Ga solute occupying a host-atom site in the Σ5 (210)/[001] symmetric tilt GB of fcc Al (boundary decorated with one Ga atom per 0.18 nm², elongated along its normal at 0 K with the cross-section held fixed, bicrystal cell of 32 sites, smallest width 4.0 Å, interboundary distance 15 Å, strain computed from the undecorated bicrystal's length) was studied in r2SCAN, where its distance between the Al-Al neighbours that the load stretches most (at the highest stress) equals 3.72 Å, its radius of the largest void, to the nearest nucleus (at the highest stress) equals 2.5 Å and its largest lateral slip between neighbouring atoms (at the highest stress) equals 0.2 Å.